Calculated properties

We ran hybrid DFT (HSE06) on the selenium–selenium complex (SeSi–SeSi) in silicon (most stable geometry for each charge state) and found that its (1+/0) defect level above the top of the valence band is 1.00 eV, its d(E_T − E_V)/dp, +1/0 level is -11 meV/GPa and its linear pressure coefficient of E_CBM − ε(+1/0) is -7 meV/GPa.
We ran r²SCAN+rVV10 on K adatom on a freestanding GaSe monolayer (remark: a shallow level, mostly set by the cell's size; depends on the cell's size; such values missed their lab check) and found that its (1+/0) defect level above the top of the valence band is 2.22 eV, its (1+/0) defect level below the bottom of the conduction band is 0.37 eV and its ε(+1/0) vs. vacuum is -3.86 eV.
We ran DD-RSH-CAM on interstitial silver (Ag_i) in corundum-type gallium(III) oxide (remark: a lower state may be missing; less sure for a partly filled d or f shell; an unsure finite-size correction; the carriers may be the host's own; a charge may not be stable; the host's gap may be too wide; the guest may have taken a host atom's site; this method missed its lab check) and found that its (5+/4+) defect level above the top of the valence band is 0.33 eV and its (5+/4+) defect level below the bottom of the conduction band is 5.56 eV.
We ran r²SCAN with HSE06 band edges on a carbon substitutional on oxygen (CO) in tetragonal germania (remark: an unsure finite-size correction; the host's gap may be too narrow) and found that its (6+/4+) defect level above the top of the valence band is 1.24 eV, its (6+/4+) defect level below the bottom of the conduction band is 2.52 eV, its (4+/0) defect level above the top of the valence band is 1.63 eV and its (4+/0) defect level below the bottom of the conduction band is 2.13 eV.
When the carbon–vacancy complex (CSi–VO) in α-quartz silica (spin-polarized, total moment 0 μB at charge state -2 and 1 μB at charge state -3, not the lowest-energy structure but a metastable one at charge state -2) is calculated with DFT (r2SCAN) (remark: it has rearranged away from the named sites; an unsure charge correction; this method missed its lab check), the (2-/3-) defect level above the top of the valence band is 6.38 eV and the (2-/3-) defect level below the bottom of the conduction band is 0.22 eV.
When the arsenic–vacancy complex (AsGa–VGa) in gallium arsenide (M_tot = 1 μ_B at q = 0, M_tot = 0 μ_B at q = -1) is calculated with HISS (remark: this method missed its lab check), the (0/1-) defect level above the top of the valence band is 0.50 eV and the (0/1-) defect level below the bottom of the conduction band is 1.22 eV.
We ran PBEsol on r²SCAN geometries on interstitial Ir in amorphous BN with sp²-hybridized bonding (averaged over the lowest-energy site in each cell) (remark: not checked against measurements; the glass is a bond-switching model; the guest binds to a flaw of the glass in some cells) and found that its (1+/0) defect level above the top of the valence band is 0.51 eV and its (0/1-) defect level above the top of the valence band is 0.91 eV.
When free-standing 2H-MoTe2 monolayer containing Fe_Mo beside V_Te is calculated with r²SCAN+rVV10+SOC (remark: such values missed their lab check), the (1+/0) defect level above the top of the valence band is -0.07 eV, the (1+/0) defect level below the bottom of the conduction band is 1.11 eV, the ε(+1/0) vs. vacuum is -5.01 eV, the (0/1-) defect level above the top of the valence band is 0.61 eV, the (0/1-) defect level below the bottom of the conduction band is 0.43 eV and the ε(0/-1) vs. vacuum is -4.34 eV.
We ran DD-r²SCAN on the nitrogen–tin complex (NO–SnIn) in IGZO in P2/m, No. 10 (ordered cation sublattice, In site [6 O, avg. 2.19 Å] and O site [1 Ga + 3 In, avg. 2.15 Å], net moment 1 μB (charge +3) and 2 μB (charge +2), charge +2 in a metastable configuration) (remark: it has rearranged away from the named sites; one charge is never the lowest (negative U); the pair isn't bound at some charges) and found that its (3+/2+) defect level above the top of the valence band is 3.31 eV and its (3+/2+) defect level below the bottom of the conduction band is 0.77 eV.
When an Ag-atom interstitial in amorphous SiCN:H film material with hydrogen concentration of 39 at.% (averaged over the lowest-energy site in each cell) is calculated with PBEsol on r²SCAN geometries (remark: not checked against measurements; the glass is a bond-switching model; charge or spin leaves the guest in some cells; inside a band), the (2+/1+) defect level above the top of the valence band is -0.73 eV.
When substitutional technetium (TcC) in cubic diamond (carbon) (M_tot = 1 μ_B at q = 0, M_tot = 0 μ_B at q = -1) is calculated with DD-r²SCAN, the (0/1-) defect level above the top of the valence band is 3.13 eV and the (0/1-) defect level below the bottom of the conduction band is 2.46 eV.
We ran DFT (r2SCAN) on the silicon–tantalum complex (SiHf–TaHf) in monoclinic hafnia (most stable geometry for each charge state) (remark: not checked against measurements) and found that its (0/1-) defect level above the top of the valence band is 4.09 eV, its d(E_T − E_V)/dp, 0/-1 level is 37 meV/GPa and its linear pressure coefficient of E_CBM − ε(0/-1) is -32 meV/GPa.
We ran DFT (r2SCAN) on a nitrogen-on-boron antisite defect (NB) in cubic boron nitride (spin-polarized, total moment 1 μB at charge state -1 and 0 μB at charge state -2, not the lowest-energy structure but a metastable one at charge state -1) (remark: this method missed its lab check) and found that its (1-/2-) defect level above the top of the valence band is 4.19 eV and its (1-/2-) defect level below the bottom of the conduction band is 0.80 eV.
When an oxygen substitutional on tellurium (OTe) in ordered Mg0.75Cd0.25Te in P-43m, No. 215 (alloy with an ordered atomic arrangement) is calculated with G0W0 from r²SCAN + r²SCAN+rVV10 relaxation energies (remark: spin-orbit coupling matters here, and is left out; may be too deep; a charge may not be stable; the host's gap may be too narrow; not converged with the cell's size; not checked against measurements), the (0/1-) defect level above the top of the valence band is 2.99 eV.
When Pd on Hf's site in 1T-HfS2 in P-3m1 is calculated with r²SCAN+rVV10 with HSE06 band edges (remark: less sure for a partly filled d or f shell; a lower state may be missing), the (0/1-) defect level above the top of the valence band is 1.21 eV and the (0/1-) defect level below the bottom of the conduction band is 0.64 eV.
When F substituting for S beside an empty S site in the other S sublayer of an unsupported 2H-WS2 monolayer is calculated with dielectric-dependent range-separated hybrid r²SCAN (remark: the same atoms are lower as another defect; such values missed their lab check), the (1+/0) defect level above the top of the valence band is 1.23 eV, the (1+/0) defect level below the bottom of the conduction band is 1.70 eV, the ε(+1/0) vs. vacuum is -5.20 eV, the (0/1-) defect level above the top of the valence band is 2.36 eV, the (0/1-) defect level below the bottom of the conduction band is 0.56 eV and the ε(0/-1) vs. vacuum is -4.07 eV.